DFT results

At the CCSD(T)//ωB97X-D3(BJ) level, dissociative ionization of gaseous Rh(SiH3)(CO) to Rh(CO)⁺ + SiH3 + 2e⁻ by electron impact (remark: not checked against measurements; a large triples correction) shows a thermochemical threshold at 0 K of 10.84 eV.
At the ωB97M-V//ωB97X-D3(BJ) level, the gas-phase dissociative electron attachment e⁻ + TaF5(py) → TaF4(py) + F⁻ (py: pyridine) (remark: not checked against measurements) shows a thermochemical threshold at 0 K of 2.95 eV.